CuInSeS (I212121) was studied in r²SCAN with the gap of HSE06, with independent particles, where its maximum principal index of refraction at λ = 1310 nm equals 3.01.
Within r²SCAN with the gap of HSE06, with independent particles, KBe2(BO3)F2 (R-3c) is found to have a maximum principal index of refraction at λ = 1310 nm of 1.48.
Within r²SCAN with the gap of HSE06, with independent particles, AlSr3As3 (Cmce, #64) is found to have a maximum principal index of refraction at λ = 1310 nm of 2.91.
Within r²SCAN with the gap of HSE06, with independent particles, InAgTeS (I212121, #24) is found to have a maximum principal index of refraction at λ = 1310 nm of 2.87.
SnScCuS3 (Pnma, #62) was studied in r²SCAN with the gap of HSE06, with independent particles, where its maximum principal index of refraction at λ = 1310 nm equals 3.27.
SiSe2 (I-42d, #122) was studied in r²SCAN with the gap of HSE06, with independent particles, where its maximum principal index of refraction at λ = 1310 nm equals 2.60.
HfCu2Na2S4 (C2/m, #12) was studied in r²SCAN with the gap of HSE06, with independent particles, where its maximum principal index of refraction at λ = 1310 nm equals 2.80.
Within r²SCAN with the gap of HSE06, with independent particles, Al2MgGeN4 (Pmn21, #31) is found to have a maximum principal index of refraction at λ = 1310 nm of 2.06.
Within r²SCAN, with independent particles, Mg2SrN2 (P-3m1, #164) (gap: own, wavelength: 1310, height: 262) is found to have a maximum principal index of refraction at λ = 1310 nm of 2.40.
Zn4Se3S (R3m, #160) was studied in r²SCAN with the gap of HSE06, with independent particles, where its maximum principal index of refraction at λ = 1310 nm equals 2.45.